Relaxed structures from a DFT study of these cases:
- solid Sr(C13H23)2(thf) (C13H23 has SMILES C=C(C=C([CH2-])C(C)(C)C)C(C)(C)C); molecular crystal
- gaseous Sr(C13H23)2(thf) (C13H23 has SMILES C=C(C=C([CH2-])C(C)(C)C)C(C)(C)C)

They can include metastable forms, forms that only their symmetry keeps from distorting, and reference structures, such as a clean host or a free molecule. Many lattices were held, and may come from another functional.

The crystal (SrC30H54O), relaxed in rev-vdW-DF2 with the lattice free:
{"group": "P-1", "cell": {"a": 9.721, "b": 13.937, "c": 23.413, "alpha": 88.31, "beta": 79.54, "gamma": 71.48}, "sites": [["C", "2i", 0.0352, 0.8897, 0.9348], ["C", "2i", 0.0451, 0.4166, 0.5737], ["C", "2i", 0.0729, 0.4502, 0.7696], ["C", "2i", 0.0882, 0.7988, 0.0263], ["C", "2i", 0.0922, 0.2618, 0.2422], ["C", "2i", 0.1035, 0.7815, 0.2551], ["C", "2i", 0.1053, 0.9349, 0.7415], ["C", "2i", 0.1198, 0.3354, 0.3346], ["C", "2i", 0.1391, 0.3454, 0.8556], ["C", "2i", 0.1454, 0.9059, 0.446], ["C", "2i", 0.1505, 0.8067, 0.9613], ["C", "2i", 0.1511, 0.2358, 0.5948], ["C", "2i", 0.1621, 0.3888, 0.0378], ["C", "2i", 0.1688, 0.2915, 0.4915], ["C", "2i", 0.1699, 0.7061, 0.9302], ["C", "2i", 0.1751, 0.32, 0.5539], ["C", "2i", 0.1917, 0.2495, 0.288], ["C", "2i", 0.1967, 0.4031, 0.8043], ["C", "2i", 0.1981, 0.1494, 0.3184], ["C", "2i", 0.2312, 0.4918, 0.8295], ["C", "2i", 0.2452, 0.6168, 0.2928], ["C", "2i", 0.2523, 0.6966, 0.2463], ["C", "2i", 0.2604, 0.0172, 0.7833], ["C", "2i", 0.2629, 0.9389, 0.7378], ["C", "2i", 0.2733, 0.647, 0.1859], ["C", "2i", 0.2751, 0.9228, 0.5264], ["C", "2i", 0.2834, 0.9991, 0.1578], ["C", "2i", 0.2878, 0.9207, 0.113], ["C", "2i", 0.2956, 0.93, 0.9531], ["C", "2i", 0.2977, 0.8886, 0.4623], ["C", "2i", 0.2982, 0.8299, 0.9574], ["C", "2i", 0.3013, 0.2576, 0.7322], ["C", "2i", 0.3093, 0.9753, 0.6767], ["C", "2i", 0.3131, 0.6838, 0.6197], ["C", "2i", 0.3146, 0.6024, 0.6645], ["C", "2i", 0.3149, 0.7678, 0.7829], ["C", "2i", 0.3235, 0.7026, 0.4587], ["C", "2i", 0.3255, 0.3776, 0.0345], ["C", "2i", 0.3281, 0.3348, 0.552], ["C", "2i", 0.3321, 0.3251, 0.7665], ["C", "2i", 0.3325, 0.4501, 0.0815], ["C", "2i", 0.3343, 0.4325, 0.5526], ["C", "2i", 0.3428, 0.3429, 0.2275], ["C", "2i", 0.3459, 0.2574, 0.2599], ["C", "2i", 0.3491, 0.8258, 0.2838], ["C", "2i", 0.3572, 0.1916, 0.0488], ["C", "2i", 0.3697, 0.9582, 0.4243], ["C", "2i", 0.3726, 0.835, 0.7503], ["C", "2i", 0.3815, 0.7363, 0.2525], ["C", "2i", 0.3825, 0.4108, 0.9738], ["C", "2i", 0.3946, 0.7752, 0.457], ["C", "2i", 0.4229, 0.2671, 0.0421], ["C", "2i", 0.4256, 0.7435, 0.958], ["C", "2i", 0.4386, 0.4255, 0.3861], ["C", "2i", 0.4472, 0.8465, 0.1052], ["C", "2i", 0.4502, 0.2431, 0.5493], ["C", "2i", 0.47, 0.1015, 0.8628], ["C", "2i", 0.4727, 0.6859, 0.6103], ["C", "2i", 0.4738, 0.1763, 0.268], ["C", "2i", 0.4741, 0.3308, 0.7701], ["H", "2i", 0.0028, 0.9635, 0.9575], ["H", "2i", 0.0122, 0.331, 0.3575], ["H", "2i", 0.0161, 0.2191, 0.9688], ["H", "2i", 0.0174, 0.7515, 0.2463], ["H", "2i", 0.0189, 0.7386, 0.737], ["H", "2i", 0.0244, 0.4999, 0.2014], ["H", "2i", 0.035, 0.0074, 0.7278], ["H", "2i", 0.0376, 0.3934, 0.7501], ["H", "2i", 0.0387, 0.2323, 0.5964], ["H", "2i", 0.0441, 0.3975, 0.8848], ["H", "2i", 0.0453, 0.4421, 0.6178], ["H", "2i", 0.0456, 0.4795, 0.5442], ["H", "2i", 0.0545, 0.9223, 0.7859], ["H", "2i", 0.0596, 0.599, 0.4255], ["H", "2i", 0.0607, 0.7004, 0.9278], ["H", "2i", 0.0617, 0.2808, 0.4898], ["H", "2i", 0.066, 0.1315, 0.0621], ["H", "2i", 0.0662, 0.8704, 0.0504], ["H", "2i", 0.0688, 0.8136, 0.2998], ["H", "2i", 0.0761, 0.8989, 0.8885], ["H", "2i", 0.0762, 0.8711, 0.4766], ["H", "2i", 0.0797, 0.3326, 0.2188], ["H", "2i", 0.0851, 0.1502, 0.3372], ["H", "2i", 0.0858, 0.9878, 0.4469], ["H", "2i", 0.1002, 0.4687, 0.0318], ["H", "2i", 0.1025, 0.4104, 0.3154], ["H", "2i", 0.1034, 0.8745, 0.7127], ["H", "2i", 0.1042, 0.2843, 0.8402], ["H", "2i", 0.107, 0.8433, 0.225], ["H", "2i", 0.1077, 0.4964, 0.7343], ["H", "2i", 0.1137, 0.3667, 0.0804], ["H", "2i", 0.1281, 0.5445, 0.8538], ["H", "2i", 0.137, 0.1986, 0.2098], ["H", "2i", 0.1449, 0.3432, 0.0036], ["H", "2i", 0.1531, 0.5873, 0.2914], ["H", "2i", 0.1559, 0.8755, 0.4019], ["H", "2i", 0.163, 0.251, 0.6393], ["H", "2i", 0.167, 0.7386, 0.0466], ["H", "2i", 0.1754, 0.6254, 0.1826], ["H", "2i", 0.1813, 0.3522, 0.4618], ["H", "2i", 0.1851, 0.0928, 0.7764], ["H", "2i", 0.1877, 0.2608, 0.7328], ["H", "2i", 0.1908, 0.3289, 0.3672], ["H", "2i", 0.1933, 0.9915, 0.9528], ["H", "2i", 0.1962, 0.7839, 0.7958], ["H", "2i", 0.204, 0.7245, 0.4632], ["H", "2i", 0.2042, 0.883, 0.1277], ["H", "2i", 0.2073, 0.0032, 0.533], ["H", "2i", 0.2113, 0.0758, 0.1511], ["H", "2i", 0.2185, 0.8777, 0.5553], ["H", "2i", 0.2227, 0.9957, 0.8279], ["H", "2i", 0.2229, 0.0445, 0.6678], ["H", "2i", 0.226, 0.3108, 0.8814], ["H", "2i", 0.226, 0.6503, 0.3371], ["H", "2i", 0.226, 0.6397, 0.9535], ["H", "2i", 0.2283, 0.1603, 0.5805], ["H", "2i", 0.232, 0.7573, 0.6358], ["H", "2i", 0.2327, 0.701, 0.8856], ["H", "2i", 0.2348, 0.5622, 0.6616], ["H", "2i", 0.2352, 0.498, 0.556], ["H", "2i", 0.2356, 0.8723, 0.2997], ["H", "2i", 0.2373, 0.3997, 0.2246], ["H", "2i", 0.2399, 0.2088, 0.0487], ["H", "2i", 0.2486, 0.0829, 0.2884], ["H", "2i", 0.2527, 0.9765, 0.2028], ["H", "2i", 0.2574, 0.2209, 0.4754], ["H", "2i", 0.2601, 0.1389, 0.3543], ["H", "2i", 0.2662, 0.9563, 0.0715], ["H", "2i", 0.2668, 0.5285, 0.0737], ["H", "2i", 0.2772, 0.5348, 0.7951], ["H", "2i", 0.2865, 0.4296, 0.1249], ["H", "2i", 0.2866, 0.6997, 0.1508], ["H", "2i", 0.2872, 0.6626, 0.5789], ["H", "2i", 0.2926, 0.0362, 0.4291], ["H", "2i", 0.2969, 0.6333, 0.7091], ["H", "2i", 0.3083, 0.4672, 0.8602], ["H", "2i", 0.3137, 0.4882, 0.9662], ["H", "2i", 0.3242, 0.9174, 0.6431], ["H", "2i", 0.3403, 0.4374, 0.3662], ["H", "2i", 0.3475, 0.5516, 0.2862], ["H", "2i", 0.3655, 0.0974, 0.8886], ["H", "2i", 0.3689, 0.5776, 0.1776], ["H", "2i", 0.3709, 0.0248, 0.7804], ["H", "2i", 0.3765, 0.3601, 0.9397], ["H", "2i", 0.3767, 0.6234, 0.4672], ["H", "2i", 0.3806, 0.6915, 0.7912], ["H", "2i", 0.3819, 0.9136, 0.5394], ["H", "2i", 0.3825, 0.1886, 0.7118], ["H", "2i", 0.388, 0.9539, 0.9601], ["H", "2i", 0.3937, 0.9351, 0.378], ["H", "2i", 0.402, 0.6721, 0.9625], ["H", "2i", 0.4055, 0.4647, 0.4291], ["H", "2i", 0.4123, 0.9941, 0.672], ["H", "2i", 0.4191, 0.1748, 0.549], ["H", "2i", 0.4191, 0.111, 0.0467], ["H", "2i", 0.4316, 0.8621, 0.2867], ["H", "2i", 0.4373, 0.4502, 0.5426], ["H", "2i", 0.4378, 0.3681, 0.2126], ["H", "2i", 0.4456, 0.4495, 0.0822], ["H", "2i", 0.4493, 0.1377, 0.8213], ["H", "2i", 0.4511, 0.7732, 0.1247], ["H", "2i", 0.4519, 0.1143, 0.2931], ["H", "2i", 0.4725, 0.9605, 0.4367], ["H", "2i", 0.4731, 0.3954, 0.7951], ["H", "2i", 0.4877, 0.7308, 0.6453], ["H", "2i", 0.4946, 0.2834, 0.432], ["H", "2i", 0.4966, 0.8329, 0.0589], ["H", "2i", 0.4977, 0.4097, 0.9688], ["O", "2i", 0.4334, 0.0029, 0.1494], ["O", "2i", 0.4623, 0.5287, 0.6514], ["Sr", "2i", 0.4787, 0.3437, 0.6493], ["Sr", "2i", 0.4994, 0.1658, 0.1479]]}

A free molecule (30 C, 54 H, 1 O and 1 Sr atoms), relaxed in rev-vdW-DF2:
86
pbc="F F F"
H 2.566 -1.321 -2.045
H 4.053 -0.489 -1.548
H 3.893 -1.073 -3.214
H 1.56 1.35 -4.6
H 1.094 -0.251 -3.961
H 2.618 -0.049 -4.858
H 4.494 1.312 -3.962
H 4.467 1.925 -2.285
H 3.425 2.674 -3.519
H 2.384 3.576 3.198
H 3.319 2.333 4.055
H 1.628 2.008 3.605
H 2.492 -0.124 2.55
H 4.147 0.333 3.012
H 3.785 -0.097 1.323
H 4.832 2.222 0.669
H 5.089 2.597 2.393
H 4.146 3.711 1.361
H 0.989 -4.484 -1.922
H 1.079 -2.86 -2.657
H 0.001 -4.089 -3.348
H -2.603 -4.192 -0.753
H -1.162 -5.233 -0.741
H -1.987 -4.867 -2.281
H -2.421 -1.789 -1.741
H -1.855 -2.504 -3.272
H -0.876 -1.256 -2.475
H -3.687 -0.32 0.993
H -4.864 -0.965 2.173
H -4.133 -2.045 0.981
H -3.123 -3.625 2.659
H -4.105 -2.736 3.86
H -2.357 -2.998 4.141
H -2.189 -0.522 4.549
H -2.537 0.642 3.247
H -3.866 -0.214 4.074
H -1.89 2.686 1.415
H -3.599 2.131 1.306
H -3.663 0.511 -1.416
H -2.226 1.286 -2.166
H -2.125 4.009 -0.643
H -3.702 4.309 0.14
H -4.793 2.574 -1.164
H -3.658 3.207 -2.379
H -0.001 2.495 -1.439
H 0.207 1.742 -3.097
H 0.669 3.212 1.972
H 0.238 3.084 0.191
H 1.434 -2.347 1.119
H 1.784 -2.928 -0.582
H -0.401 -0.691 3.67
H 0.716 -1.499 2.467
H 3.429 0.962 -0.394
H -2.372 -2.465 0.306
O -2.262 1.333 -0.098
C 3.342 -0.614 -2.377
C 1.943 0.431 -4.133
C 3.845 1.718 -3.168
C 2.56 2.493 3.273
C 3.392 0.416 2.212
C 4.361 2.65 1.566
C 0.4 -3.688 -2.403
C -1.688 -4.448 -1.306
C -1.528 -2.13 -2.287
C -3.929 -1.182 1.632
C -3.116 -2.787 3.372
C -2.841 -0.322 3.687
C -2.71 2.442 0.726
C -2.982 1.376 -1.369
C -3.049 3.531 -0.279
C -3.727 2.72 -1.396
C 2.717 0.719 -2.836
C 3.067 1.901 1.949
C -0.766 -3.229 -1.515
C -2.803 -1.459 2.649
C 0.576 1.828 -2.077
C 0.873 2.748 1.01
C 1.044 -2.567 0.127
C -0.296 -1.176 2.702
C 2.443 1.419 -0.436
C -1.386 -2.244 0.708
C 1.838 1.371 -1.731
C 2.054 2.06 0.781
C -0.311 -2.681 -0.132
C -1.402 -1.629 1.996
Sr -0.003 0.142 0.186

A free molecule (30 C, 54 H, 1 O and 1 Sr atoms), relaxed in rev-vdW-DF2:
86
pbc="F F F"
H -0.591 2.343 -2.571
H 0.448 1.844 -3.92
H 0.04 3.557 -3.716
H 2.116 4.455 -0.869
H 0.392 4.002 -0.761
H 0.985 4.964 -2.135
H 2.965 2.281 -3.817
H 3.638 3.336 -2.551
H 2.567 4.022 -3.807
H 3.523 -3.497 -1.979
H 2.385 -4.119 -3.194
H 1.805 -3.749 -1.554
H 0.007 -2.361 -2.669
H 0.699 -2.77 -4.254
H 0.415 -1.067 -3.825
H 2.946 -0.655 -4.392
H 3.159 -2.392 -4.732
H 4.192 -1.58 -3.522
H -3.56 3.894 -0.359
H -3.966 2.613 -1.525
H -2.266 3.099 -1.279
H -5.236 1.414 0.353
H -4.819 2.824 1.365
H -4.475 1.175 1.942
H -1.964 1.803 2.252
H -2.358 3.458 1.721
H -1.076 2.555 0.888
H -1.123 -1.178 3.484
H -2.106 -2.333 4.432
H -2.884 -0.955 3.644
H -4.466 -2.311 2.235
H -3.932 -3.688 3.243
H -3.915 -3.816 1.458
H -1.523 -4.568 1.664
H -0.279 -3.476 2.322
H -1.461 -4.257 3.406
H 1.933 -2.034 2.294
H 1.248 -1.689 3.923
H 0.354 0.824 4.149
H 0.752 1.795 2.69
H 3.754 -0.484 2.633
H 3.517 -0.949 4.331
H 2.594 1.206 4.813
H 3.095 1.688 3.179
H 2.571 1.074 0.581
H 2.073 2.828 0.393
H 2.972 -2.359 -0.246
H 2.974 -0.61 0.317
H -2.216 -0.678 -1.886
H -2.493 1.109 -2.173
H -1.251 -3.557 -0.038
H -1.683 -2.18 -1.162
H 1.597 0.469 -3.143
H -2.892 -0.112 1.905
O 0.916 -0.247 2.453
C 0.285 2.631 -3.171
C 1.239 4.139 -1.452
C 2.746 3.141 -3.167
C 2.49 -3.418 -2.351
C 0.738 -2.04 -3.429
C 3.173 -1.629 -3.936
C -3.228 2.928 -0.772
C -4.488 1.82 1.052
C -2.068 2.453 1.37
C -2.089 -1.706 3.526
C -3.741 -3.137 2.306
C -1.331 -3.79 2.417
C 1.769 -1.253 3.05
C 1.047 0.926 3.294
C 3.03 -0.49 3.459
C 2.518 0.947 3.748
C 1.517 2.869 -2.274
C 2.159 -1.997 -2.831
C -3.108 1.906 0.368
C -2.295 -2.597 2.283
C 2.106 1.832 -0.045
C 2.678 -1.331 -0.444
C -2.366 0.307 -1.45
C -1.579 -2.525 -0.136
C 1.861 0.385 -2.091
C -2.556 -0.474 0.937
C 1.855 1.633 -1.394
C 2.264 -0.932 -1.704
C -2.679 0.49 -0.115
C -2.127 -1.836 0.937
Sr 0.085 -0.211 0.024
